First-principles data

substitutional silicon defect (Si_C) near the SiO2-on-SiC interface (4H polytype, (1-100) plane), 2.1 Å into the 4H-SiC from interface 2, at a site bonded to 4 Si / r²SCAN (remark: one site in one model; includes a wider rearrangement of the stack; its rebonding leaves an atom further out short of a bond; not converged with the cell's size; its depth differs with its charge; the same calculation in HSE06 missed its lab check) / effective Hubbard correlation energy U of the defect at charge +3 -0.34 eV